DFT-r2SCAN run on AlAu₆Zr₂ (space group C2/m) finished: mean Zr Bader volume = 13.0 Å³, mean Au Bader volume = 21.4 Å³, mean Al Bader volume = 9.1 Å³
r²SCAN+U run on CrSr₂O₄ (space group Pnma) finished: mean Sr Bader volume = 17.0 Å³, mean Cr Bader volume = 8.2 Å³, mean O Bader volume = 15.5 Å³
r²SCAN+rVV10 run on Li2PuI6 (space group P-31m) finished: mean Li Bader volume = 4.2 Å³, mean Pu Bader volume = 20.8 Å³, mean I Bader volume = 48.6 Å³
DFT-r2SCAN run on Mg₅Sc₄ (space group I4/mmm) finished: mean Sc Bader volume = 20.0 Å³, mean Mg Bader volume = 25.1 Å³
r²SCAN+U run on AlVO3 (space group P1) finished: mean Al Bader volume = 3.5 Å³, mean V Bader volume = 7.7 Å³, mean O Bader volume = 13.4 Å³
r²SCAN+rVV10 run on demicheleite-(I) (BiSI) finished: mean Bi Bader volume = 24.1 Å³, mean S Bader volume = 26.9 Å³, mean I Bader volume = 41.7 Å³
DFT-r2SCAN run on Zn₅OsSc₆ (space group Cmmm) finished: mean Sc Bader volume = 11.7 Å³, mean Os Bader volume = 30.5 Å³, mean Zn Bader volume = 23.3 Å³
r²SCAN+rVV10 run on Rh₂Se (space group Cmcm) finished: mean Rh Bader volume = 15.4 Å³, mean Se Bader volume = 23.2 Å³
DFT-r2SCAN run on Ir₃Rh₃Hf₂ (space group Pmmm) finished: mean Hf Bader volume = 11.2 Å³, mean Rh Bader volume = 15.4 Å³, mean Ir Bader volume = 17.5 Å³
DFT-r2SCAN run on HgLiNa₂F₆ (space group P1) finished: mean Na Bader volume = 8.4 Å³, mean Li Bader volume = 3.1 Å³, mean Hg Bader volume = 16.1 Å³, mean F Bader volume = 15.7 Å³
DFT-r2SCAN run on ZrInGa2 (space group P4/mmm) finished: mean Zr Bader volume = 15.9 Å³, mean In Bader volume = 21.1 Å³, mean Ga Bader volume = 19.3 Å³
DFT-r2SCAN run on ScMg2Ru (space group Immm) finished: mean Sc Bader volume = 12.7 Å³, mean Mg Bader volume = 7.5 Å³, mean Ru Bader volume = 45.8 Å³
DFT-r2SCAN run on LaYAc2O6 (space group P21/c) finished: mean La Bader volume = 18.2 Å³, mean Y Bader volume = 12.4 Å³, mean Ac Bader volume = 22.5 Å³, mean O Bader volume = 15.8 Å³
DFT-r2SCAN run on Ho₄Ba₃O₉ (space group R32) finished: mean Ba Bader volume = 25.3 Å³, mean Ho Bader volume = 13.4 Å³, mean O Bader volume = 15.4 Å³
DFT-r2SCAN run on ZnCo₂Mn (space group P4/mmm) finished: mean Mn Bader volume = 10.4 Å³, mean Co Bader volume = 12.2 Å³, mean Zn Bader volume = 11.5 Å³
DFT-r2SCAN run on Pd₂ScSi₃ (space group C2/m) finished: mean Sc Bader volume = 11.7 Å³, mean Pd Bader volume = 20.2 Å³, mean Si Bader volume = 15.3 Å³